Calculated properties

the gas-phase dissociative electron attachment e⁻ + Mg(OH)(acac) → Mg(acac)⁻ + OH (acac: acetylacetonato) was studied in CCSD(T)//ωB97X-D3(BJ) (remark: not checked against measurements), where its thermodynamic threshold (T = 0 K) equals 4.34 eV.
Within CCSD(T)//ωB97X-D3(BJ), the gas-phase ion-pair formation e⁻ + ScEt3 → ScEt2⁺ (rearranged) + C2H5⁻ + e⁻ (remark: not checked against measurements) is found to have a thermodynamic threshold (T = 0 K) of 8.55 eV.
Within CCSD(T)//ωB97X-D3(BJ), the gas-phase ion-pair formation e⁻ + SeH(OSiMe3) → Se(OSiMe3)⁺ + H⁻ + e⁻ (remark: not checked against measurements) is found to have a thermodynamic threshold (T = 0 K) of 10.36 eV.
Within ωB97M-V//ωB97X-D3(BJ), the gas-phase dissociative ionization e⁻ + Mg(NH2)(NHtBu) → Mg(NHtBu)⁺ (rearranged) + NH2 + 2 e⁻ (remark: not checked against measurements) is found to have a thermodynamic threshold (T = 0 K) of 10.20 eV.
the gas-phase dissociative ionization e⁻ + Ta(NtBu)(NMe2)3 → Ta(NtBu)(NMe2)2 + NMe2⁺ (rearranged) + 2 e⁻ was studied in r2SCAN-D4//ωB97X-D3(BJ) (remark: not checked against measurements), where its thermodynamic threshold (T = 0 K) equals 9.74 eV.
Within ωB97M-V//ωB97X-D3(BJ), the gas-phase ion-pair formation e⁻ + NbCl4(NHtBu) → NbCl3(NHtBu)⁺ + Cl⁻ + e⁻ (remark: not checked against measurements) is found to have a thermodynamic threshold (T = 0 K) of 6.38 eV.
the gas-phase dissociative electron attachment e⁻ + W(CO)5(NCMe) → W(CO)4(NCMe)⁻ + CO (NCMe: acetonitrile) was studied in PBE0-D3(BJ)//ωB97X-D3(BJ) (remark: not checked against measurements), where its thermodynamic threshold (T = 0 K) equals 0.29 eV.
Within CCSD(T)//ωB97X-D3(BJ), the gas-phase dissociative ionization e⁻ + LaEt2(OH) → LaEt2 + OH⁺ + 2 e⁻ (remark: not checked against measurements) is found to have a thermodynamic threshold (T = 0 K) of 18.30 eV.
Within ωB97M-V//ωB97X-D3(BJ), the gas-phase dissociative electron attachment e⁻ + BCl2(hmds) → BCl(hmds)⁻ (rearranged) + Cl (hmds: bis(trimethylsilyl)amido) (remark: not checked against measurements) is found to have a thermodynamic threshold (T = 0 K) of 2.80 eV.
the gas-phase dissociative ionization e⁻ + SePhCl → SePh + Cl⁺ + 2 e⁻ was studied in B2GP-PLYP-D3(BJ)//ωB97X-D3(BJ) (remark: not checked against measurements), where its thermodynamic threshold (T = 0 K) equals 15.37 eV.
Within CCSD(T)//ωB97X-D3(BJ), the gas-phase ion-pair formation e⁻ + Sc(NH2)(OEt)2 → Sc(NH2)(OEt)⁺ + OEt⁻ + e⁻ (remark: not checked against measurements) is found to have a thermodynamic threshold (T = 0 K) of 9.25 eV.
Within r2SCAN-D4//ωB97X-D3(BJ), the gas-phase dissociative electron attachment e⁻ + PtCpMe3 → PtMe3⁻ + Cp (remark: not checked against measurements) is found to have a thermodynamic threshold (T = 0 K) of 1.25 eV.